DFT results

Formula & Space group & System & Theory & Remark & Result \\
\hline
orthorhombic Ba3SSe2 & Immm, No. 71 & sheared by +1.5% between the [001] and [100] axes & HSE & doubtful & mean electron mass 0.42 electron masses \\
trigonal Pb2CdBr6 & P-31m, No. 162 & -1.5% strain along the [11-20] axis, no transverse cell relaxation & HSE & - & calculated band gap 3.64 eV \\
D0a TaNi3 & - & +2% strain along the [100] axis, no transverse cell relaxation & EAM (force field) & - & energy relative to the unstrained cell 4.776 meV/atom; uniaxial stress, positive in tension 6.384 GPa \\
tetragonal Fe5PtPd3Ni & P4mm, No. 99 & -1% isotropic strain within the (100) plane & SevenNet-l3i5 (machine-learned potential) & - & energy relative to the unstrained cell 1.965 meV/atom; mean in-plane stress, positive in tension -2.268 GPa \\
Co2NiPd2Al5 & P-1 & - & MACE-MPA-0 (machine-learned potential) & - & energy of formation -0.68 eV per atom \\
KRuF2Cl2 & P4/mmm & - & MACE-MPA-0 (machine-learned potential) & - & volume 21.7 Å³ per atom \\
In3Ga3P2As4 & P3m1 & - & r²SCAN & - & mean electron mass 0.04 electron masses \\
TaW5Mo4 & P4/mmm & +3% biaxial strain in the (001) plane & EAM (force field) & - & energy relative to the unstrained cell 42.95 meV/atom; mean in-plane stress, positive in tension 13.82 GPa \\
Hg4ZnSeTe4 & I-4m2 & +1% biaxial strain in the (001) plane & HSE & - & calculated smallest direct gap 0.218 eV \\
hexagonal CaLaYCu6 & P6/mmm, No. 191 & - & PET-OMat-S (machine-learned potential) & - & shear modulus (Hill average) 19.12 GPa; Young's modulus (Hill average) 52.18 GPa; elastic constant C11 106.4 GPa; elastic constant C12 75.50 GPa; elastic constant C13 44.68 GPa; elastic constant C33 68.51 GPa \\
MoAlGe & I4mm & - & r²SCAN & - & density of states within about 0.2 eV of the Fermi level 0.594 states/eV per atom; mean Fermi velocity 3.126 10⁵ m/s \\
rhombohedral Mn12Si5 & R32, No. 155 & - & GGA-PBEsol & - & energy of formation -0.31 eV per atom \\
triclinic C34H20F4O2 & P-1, No. 2 & under 4.5 GPa pressure & HISS & - & calculated band gap 1.61 eV \\
monoclinic Cd4Mg3ZnS2Te6 & Cm, No. 8 & sheared by +4.5% between the [010] and [100] axes & HSE & - & calculated smallest direct gap 1.754 eV \\
tetragonal AuCu2Li & I-4m2, No. 119 & +2.4% isotropic strain within the (110) plane & N12-SX & - & density of states within about 0.2 eV of the Fermi level 0.213 states/eV per atom; mean Fermi velocity 12.10 10⁵ m/s \\
trigonal Co9AgSn2 & P-3m1, No. 164 & - & MACE-MPA-0 (machine-learned potential) & - & energy of formation 0.22 eV per atom \\